First-principles data

According to WC, Cd₃Al₂Pb₃C₂ [P6̄m2, #187] (P = 3 GPa) has an electronic density of states near the Fermi level (within about 0.2 eV) of 0.424 states/eV per atom.

According to DFT-LDA, RbMnTe2 [I-4m2] (+3% biaxial strain in the (001) plane) has an electronic density of states near the Fermi level (within about 0.2 eV) of 0.408 states/eV per atom, an average Fermi velocity of 3.818 10⁵ m/s, a spin polarization around the Fermi energy of 90.93 %, a largest single-site spin moment (m_max) of 3.909 μ_B and a mean in-plane normal stress in the tension-positive convention of 0.514 GPa.

At the HSE06@PBE level, Ge₃Hf₃N₈ [P6̄, #174] shows a calculated E_gap of 2.91 eV.

At the DFT-LDA level, WMo₃S₃Se₅ [P3m1, #156] (strained +3% in shear between [0001] and [11̄00]) shows a calculated direct band gap of 0.359 eV.

At the r2SCAN meta-GGA level, ordered Zr₀.₅Ti₀.₅N [Cmmm, #65] ((010) biaxial strain, ε = -0.5%) shows a maximum first-shell bond length around titanium of 2.245 Å and a strain perpendicular to the (010) plane of 0.338 %.

At the WC level, K₂AuGaI₆ [P4/mmm, #123] (remark: doubtful: it includes the strain energy of another functional's geometry) shows an E_form of -0.87 eV per atom.

According to DFT (PBE), ordered Sn₀.₈₇₅Ge₀.₁₂₅ [P4̄3m, #215] ((110) biaxial strain, ε = +1.5%) has an electronic density of states near the Fermi level (within about 0.2 eV) of 0.107 states/eV per atom, a strain energy Es of 3.676 meV atom⁻¹ and a mean in-plane normal stress in the tension-positive convention of 1.114 GPa.

At the WC level, ordered W₀.₅Mo₀.₅ [Cmmm, #65] ((001) biaxial strain, ε = -2.4%) shows a lowest optical phonon frequency at Γ (imaginary shown as negative) of 145.3 cm^-1.